[r²SCAN] Sr3AlHO4 (I4/mcm): one-dimensional r.m.s. amplitude of vibration of strontium atoms at 298 K = 0.084 Å, one-dimensional r.m.s. amplitude of vibration of aluminum atoms at 298 K = 0.067 Å, one-dimensional r.m.s. amplitude of vibration of oxygen atoms at 298 K = 0.099 Å, one-dimensional r.m.s. amplitude of vibration of hydrogen atoms at 298 K = 0.158 Å
[r²SCAN + SOC] CaZnAs (calcium zinc arsenide) (C2/m, monoclinic) (remark: The undoped crystal's own electrons and holes change the coefficient by 10 μV/K or more up to 10¹⁸ per cm³ at 600 K and up to 10¹⁹ at 900 K, and the second set's often at heavier doping and lower temperature too. Those values hang on the gap, and on giving electrons and holes the same relaxation time. r2SCAN usually makes a gap too narrow. HSE06 gives these bands a gap of 0.77 eV): σ_3/τ (undoped, 300 K) = 5.1e-06 ×10¹⁸ per Ω m s, σ_3/τ (undoped, 600 K) = 0.0061 ×10¹⁸ per Ω m s, σ_3/τ (undoped, 900 K) = 0.10 ×10¹⁸ per Ω m s
[r²SCAN+rVV10] zinc-blende InSb (F-43m), at 300 K: phonon frequency below which 50% of the heat is carried = 32 cm-1, phonon frequency below which 90% of the heat is carried = 63 cm-1
[r²SCAN + SOC] NaMgBO3 (C2/c), electrons: Seebeck coefficient S at T = 600 K and doping concentration 1e+18 cm⁻³ = -489 μV K⁻¹, Seebeck coefficient S at T = 600 K and doping concentration 1e+19 cm⁻³ = -294 μV K⁻¹, Seebeck coefficient S at T = 600 K and doping concentration 1e+20 cm⁻³ = -121 μV K⁻¹